Calculated properties

| Formula | Method | Shear modulus [GPa] | Young's modulus [GPa] |
|---|---|---|---|
| antiperovskite Ce3InC | r²SCAN+rVV10 | 47 | 113 |